According to DFT-PBEsol, rhombohedral LaFeO3 (R-3c) (-2.4% biaxial strain in the (0001) plane) has a computed electronic band gap of 0.0 eV.
According to PET-OMAD-S (machine-learned potential), Pd₅Cd (P2/m) has a volume per atom of 15 Å³/atom.
According to MS-PBEl, TaSnSe2 (P-6m2) has a density of states N(E) averaged over approximately E_F ± 0.4 eV of 0.411 states/eV per atom.
According to PET-OMAD-S (machine-learned potential), Ti4SiSn (C2/m) has a shear modulus (VRH average) of 59.51 GPa, an E_Hill of 154.0 GPa, a Hill-averaged Poisson ratio of 0.294, a longitudinal wave speed c_L in a polycrystal of 5.983 km s⁻¹, a speed of sound (shear waves, polycrystal) of 3.231 km s⁻¹ and a Debye temperature derived from elastic moduli of 422.4 K.
At the hybrid DFT (HSE06) level, Cd5Hg2S6Se (Imm2) shows a computed electronic band gap of 1.2 eV.
According to AM05, SrCaMgTeO₆ (Cm) has a volume per atom of 12 Å³/atom.
At the HISS level, CdZnSn₂Sb₄ (I-4) shows a volume per atom of 33 Å³/atom.
At the SevenNet-l3i5 (machine-learned potential) level, Rh3Ag2Sb (P-3m1) shows an E_form of 0.0 eV per atom.